DFT results

Compound, Symmetry, Case, Method, Remark, Result
trigonal Ge₃S₂Se₂Te₂, #156, -, r2SCAN, -, density of states within about 0.2 eV of the Fermi level 0.501 states/eV per atom
CaF2-type CoSi₂, -, "+2% biaxial strain in the (001) plane, other dimensions held", WC, -, density of states within about 0.2 eV of the Fermi level 0.363 states/eV per atom; mean Fermi velocity 7.190 10⁵ m/s
tetragonal ZrPdNiSi₂, #119, -, HISS, -, density of states within about 0.2 eV of the Fermi level 0.347 states/eV per atom; shear modulus (Hill average) 79.21 GPa; Young's modulus (Hill average) 208.2 GPa; elastic constant C11 252.4 GPa; elastic constant C12 131.0 GPa; elastic constant C13 155.6 GPa
hexagonal CaAuSb, #186, -1.2% uniaxial strain along [1-100], sX-LDA, -, density of states within about 0.2 eV of the Fermi level 0.043 states/eV per atom
cubic MgScCuSn, #216, on the lattice of MgScPdSn, HSE06, doubtful, density of states within about 0.2 eV of the Fermi level 0.338 states/eV per atom; mean Fermi velocity 4.772 10⁵ m/s
cubic CaYIr₄, #216, -, r2SCAN, -, "density of states within about 0.2 eV of the Fermi level 0.858 states/eV per atom; Drude plasma energy (mean over directions) 3.486 eV; resistivity times mean free path, ρλ (mean over directions) 13.39 10⁻¹⁶ Ω m²"
trigonal Ti₂N, #164, +1.2% shear strain between [11-20] and [1-100], r2SCAN+rVV10, -, density of states within about 0.2 eV of the Fermi level 0.945 states/eV per atom; mean Fermi velocity 2.346 10⁵ m/s; energy relative to the unstrained cell 0.870 meV/atom; shear stress 1.921 GPa
FeB-type ZrGe, -, -, r2SCAN, -, density of states within about 0.2 eV of the Fermi level 0.229 states/eV per atom
tetragonal HfCu₆Ga, #123, -, HSE06, -, density of states within about 0.2 eV of the Fermi level 0.371 states/eV per atom
Ca2Ni3, P-3m1, on the lattice of Sr2Ni3, WC, -, density of states within about 0.2 eV of the Fermi level 0.956 states/eV per atom
orthorhombic VMnIrNi, #47, -2% uniaxial strain along [100], r2SCAN+rVV10, doubtful, "density of states within about 0.2 eV of the Fermi level 0.793 states/eV per atom; mean Fermi velocity 3.258 10⁵ m/s; spin polarisation near the Fermi level -32.49 %; largest spin moment on one atom 3.335 μB; energy relative to the unstrained cell 2.485 meV/atom; uniaxial stress, positive in tension -3.102 GPa"
trigonal Pt₃Pd₂, #164, -, PBEsol, -, density of states within about 0.2 eV of the Fermi level 1.804 states/eV per atom; shear modulus (Hill average) 66.93 GPa; Young's modulus (Hill average) 184.6 GPa; elastic constant C11 387.3 GPa; elastic constant C12 207.4 GPa; elastic constant C13 186.3 GPa